Computed values

hydroxylated monoclinic ZrO2 (-111) surface with a bridging OH density of 4.5 nm⁻², reaction MoO2(acac)2 → MoO2(acac)* + acac* (MoO2(acac)2 = bis(acetylacetonato)dioxomolybdenum), A = 1.33 nm² per cell by ωB97M-V//r2SCAN+rVV10 (remark: not checked against measurements; other bonds change too) -> reaction energy to the adsorbed products relative to the separated reactants (annealed surface) -3.14 eV
amorphous HfO2 with 6.7 OH per nm², reaction C2H6ClOSi* + H* → C2H7ClOSi at a full inhibitor layer of dichlorodimethylsilane (bound by SiMe2Cl2 + H* → SiC2H6Cl* + HCl; 3.3 per nm²), 1.19 nm² cell by transition-state theory on ωB97M-V//r2SCAN+rVV10 (remark: r2SCAN+rVV10 missed its lab check on layers' densities and losses; one patch of a glass that a learned potential made) -> activation energy from the local Arrhenius slope for gaseous product desorption at 250 °C 0.99 eV, common logarithm of k_des in s⁻¹ for the volatile product at 250 °C 8.7
amorphous Al2O3 with 7.2 F per nm², reaction Hf(MeCp)2Me(OMe) → Hf(MeCp)2(OMe)* + Me* (Hf(MeCp)2Me(OMe) = methoxo(methyl)bis(methylcyclopentadienyl)hafnium), 2.22 nm² cell, gas at 10 Pa by transition-state theory on ωB97M-V//r2SCAN+rVV10 (remark: r2SCAN+rVV10 missed its lab check on sticking probabilities; a lower path may exist; a structure isn't fully relaxed; one patch of a glass that a learned potential made; the slab has a lower form; with estimated vibrations) -> base-10 logarithm of the unimolecular rate constant from the adsorbed state in s⁻¹ at 250 °C -4.6
NH-covered TiN(111) with one group on every site that the next nitrogen layer would occupy, reaction N-H* + RuCp2 → N-Ru(C5H5)* + CpH (RuCp2 = bis(cyclopentadienyl)ruthenium), A = 0.93 nm² per cell by RPBE//r2SCAN+rVV10 (remark: r2SCAN+rVV10 missed its lab check on barriers) -> ΔE‡ (from the adsorbed state) 3.66 eV, TS energy relative to separated reactants 3.98 eV
amorphous SiO2 with 4.1 OH per nm², reaction O-H* + Ru(EtCp)2 → O-Ru(EtCp)* + EtCpH (Ru(EtCp)2 = bis(ethylcyclopentadienyl)ruthenium) at a full inhibitor layer of pivalic acid (bound by tBuCOOH + OH* → C5H9O2* + H2O; 2.8 per nm²), less one molecule per cell,, 1.45 nm² cell, gas at 10 Pa by transition-state theory on rev-vdW-DF2//r2SCAN+rVV10 (remark: not checked against measurements; an unconfirmed saddle; one patch of a glass that a learned potential made; the slab has a lower form; with estimated vibrations) -> log10 of the reactive sticking probability at 250 °C -19.8
Si(100)-(2×1) with Cl-Si-Si-Cl surface dimers (one Cl per dimer atom), reaction Ru(tmm)(CO)3 → Ru(tmm)(CO)2* + CO (Ru(tmm)(CO)3 = tricarbonyl(trimethylenemethane)ruthenium), 1.18 nm² supercell, gas pressure 10 Pa by transition-state theory on HSE06-D3(BJ)//r2SCAN+rVV10 (remark: r2SCAN+rVV10 missed its lab check on sticking probabilities) -> Arrhenius activation energy of the surface reaction starting from the adsorbed state at 250 °C 1.94 eV, base-10 logarithm of the unimolecular rate constant from the adsorbed state in s⁻¹ at 250 °C -4.8, common logarithm of the rate coefficient for the reverse process (per second) at 250 °C 6.7, log10 of the reactive sticking probability at 250 °C -18.8
pristine C54-TiSi2(001), reaction C5H7O2* + H2O → Hacac + OH* at a full inhibitor layer of acetylacetone (enol) (bound by Hacac → C5H7O2* + H*; 2.6 per nm²), A = 1.57 nm² per cell by r2SCAN+rVV10 (remark: the slab has a lower form) -> dTS(H–O) of the bond formed in the reaction 0.98 angstrom, O–H separation at the saddle point for the bond that breaks 1.90 angstrom, O-Ti interatomic distance at the TS geometry (shorter of two bonds broken in the reaction) 2.02 angstrom, oxygen–titanium distance in the transition state for the longer of the two such bonds broken in the reaction 4.20 angstrom, TS imaginary frequency (lower bound) 126 1/cm, zero-point energy correction to the transition-state energy relative to the separated reactants 0.05 eV
amorphous Si3N4 with surface densities of 4.3 NH2 and 4.3 NH per nm², reaction N-[C6H12BO2]* + Hf(NMe2)4 → N-Hf(NMe2)3* + [C6H12BO2]NMe2 (Hf(NMe2)4 = tetrakis(dimethylamido)hafnium) at a full inhibitor layer of pinacolborane (bound by HBpin + H* → BC6H12O2* + H2; 1.7 per nm²), A = 1.16 nm² per cell by rev-vdW-DF2//r2SCAN+rVV10 (remark: not checked against measurements; its edge-sharing tetrahedra may be unusually reactive; one patch of a glass that a learned potential made; the slab has a lower form) -> TS energy relative to separated reactants 1.42 eV, ΔE‡ (from the adsorbed state) 2.18 eV, reaction energy with the products still adsorbed, referenced to the separated reactants 0.76 eV, overall reaction energy, separated reactants to separated products -0.21 eV
bare Cu(111) surface, dicarbonyl(cyclopentadienyl)cobalt adsorbed on a full inhibitor layer of acetic acid (bound by AcOH → C2H3O2* + ½ H2; 6.7 per nm²), A = 1.48 nm² per cell by rev-vdW-DF2//r2SCAN+rVV10 (remark: not checked against measurements) -> adsorption energy for molecular (undissociated) adsorption, negative if favourable -0.37 eV
bare Ru(0001) surface, reaction [C2H5O]* + HfI4 → I* + [C2H5O]HfI3 at a full inhibitor layer of ethanol (bound by EtOH → C2H5O* + ½ H2; 5.7 per nm²), 1.57 nm² supercell, gas pressure 10 Pa by transition-state theory on optB88-vdW//r2SCAN+rVV10 (remark: not checked against measurements; a lower path may exist; from a constrained structure, not a true saddle; the top may be a constrained point on the way into the layer; with estimated vibrations) -> base-10 logarithm of the unimolecular rate constant from the adsorbed state in s⁻¹ at 250 °C 1.6
SiC (4H polytype, (0001) surface, one OH bound to each top Si), reaction O-H* + Hf(NEtMe)4 → O-Hf(NEtMe)3* + HNEtMe (Hf(NEtMe)4 = tetrakis(ethylmethylamido)hafnium), A = 1.80 nm² per cell by r2SCAN+rVV10 (remark: on the hexagonally stacked one of this polytype's two terraces) -> bond distance of the new Hf-O bond in the final state 1.98 angstrom
Cu2O(100) with 5.6 bridging OH per nm² (a model of copper's native oxide), carrying the product of O-H* + Mo(NtBu)2(NMe2)2 → O-Mo(NtBu)2(NMe2)* + HNMe2, reaction Mo(NtBu)2(NMe2)* + H2 → MoH(NtBu)2* + HNMe2, 1.43 nm² supercell, gas pressure 10 Pa by transition-state theory on HSE06-D3(BJ)//r2SCAN+rVV10 (remark: not checked against measurements) -> activation energy from the local Arrhenius slope for gaseous product desorption at 250 °C 0.77 eV, common logarithm of k_des in s⁻¹ for the volatile product at 250 °C 10.2
NiAl(110) (clean surface), reaction MoO2Cl2 → MoOCl2* + O* at a full inhibitor layer of aniline (bound by aniline → C6H6N* + ½ H2; 4.3 per nm²), A = 0.92 nm² per cell by optB88-vdW//r2SCAN+rVV10 (remark: not checked against measurements; the inhibitors move aside, over an unknown barrier) -> reaction energy with the products still adsorbed, referenced to the separated reactants -1.18 eV
amorphous Ta2O5 with 4.7 OH per nm², reaction MoCp2H2 → MoH(C5H5)2* + H* (MoCp2H2 = bis(cyclopentadienyl)dihydridomolybdenum), 1.27 nm² cell, gas at 10 Pa by transition-state theory on HSE06-D3(BJ)//r2SCAN+rVV10 (remark: r2SCAN+rVV10 missed its lab check on sticking probabilities; one patch of a glass that a learned potential made; the product can fall back, so it assumes a further step that takes 1 s; the slab has a lower form; with estimated vibrations) -> common logarithm of the net per-site reaction rate in s⁻¹ at 150 °C, competition from other reactions ignored -12.6, common logarithm of the net per-site reaction rate in s⁻¹ at 250 °C, competition from other reactions ignored -10.3, common logarithm of the net per-site reaction rate in s⁻¹ at 350 °C, competition from other reactions ignored -10.2, common logarithm of the net per-site reaction rate in s⁻¹ at 450 °C, competition from other reactions ignored -10.7
bare Mo(110) surface, reaction Si(NCO)4 → Si(NCO)3* + NCO* at a full inhibitor layer of butanethiol (bound by BuSH → C4H9S* + ½ H2; 5.9 per nm²), 1.54 nm² supercell, gas pressure 10 Pa by transition-state theory on rev-vdW-DF2//r2SCAN+rVV10 (remark: not checked against measurements; from a constrained structure, not a true saddle; its electronic state is in doubt; the inhibitors move aside, over an unknown barrier; the top may be a constrained point on the way into the layer; with estimated vibrations) -> base-10 logarithm of the unimolecular rate constant from the adsorbed state in s⁻¹ at 250 °C -22.8
uncovered t-W2N(001), β-Mo2N prototype, full inhibitor layer of (dimethylamino)trimethylsilane (bound by SiMe3(NMe2) → SiC5H14N* + ½ H2), 1.46 nm² supercell, coverage of 2.0 molecules/nm² by rev-vdW-DF2//r2SCAN+rVV10 (remark: r2SCAN+rVV10 missed its lab check on layers' densities and losses; its electronic state is in doubt; the slab has a lower form) -> reaction energy per molecule, averaged over the layer -1.45 eV